We ran PET-MAD (a learned potential, grain ang: 24, relaxed ang: 16) on the Cu Σ19(331) grain boundary and found that its E_GB is 0.907 J/m² and its grain boundary expansion is 0.223 angstrom.